Simulation summary

Rh2CrTe4 (C2/m) by r²SCAN → mean phonon frequency (Cr) 163 cm-1, mean phonon frequency (Rh) 151 cm-1, mean phonon frequency (Te) 121 cm-1
magnesium triflate (MgC2S2O6F6) (R-3) by r2SCAN+rVV10 → mean phonon frequency (Mg) 321 cm-1, mean phonon frequency (C) 971 cm-1, mean phonon frequency (S) 687 cm-1, mean phonon frequency (O) 522 cm-1, mean phonon frequency (F) 378 cm-1
Sc4Ba3O9 (R-3) by r²SCAN → mean phonon frequency (Ba) 102 cm-1, mean phonon frequency (Sc) 297 cm-1, mean phonon frequency (O) 366 cm-1
Na3VO3S (R3c) by r²SCAN → mean phonon frequency (Na) 173 cm-1, mean phonon frequency (V) 395 cm-1, mean phonon frequency (O) 413 cm-1, mean phonon frequency (S) 216 cm-1
orthorhombic Sr2Si (Pnma) by r²SCAN → mean phonon frequency (Sr) 97 cm-1, mean phonon frequency (Si) 189 cm-1
Ga2CaAs2 (R-3m) by r²SCAN → mean phonon frequency 161 cm-1, Debye temperature of the mean phonon frequency 309 K, widest phonon gap 31 cm-1, zero point energy 30.0 meV/atom, isochoric specific heat at 298 K 0.358 J/(g K)
marcasite iron disulfide (Pnnm) by r²SCAN → mean phonon frequency (Fe) 288 cm-1, mean phonon frequency (S) 342 cm-1
Ta6Sr3Si4O26 (P-62m) by r²SCAN → mean phonon frequency (Sr) 89 cm-1, mean phonon frequency (Ta) 181 cm-1, mean phonon frequency (Si) 607 cm-1, mean phonon frequency (O) 464 cm-1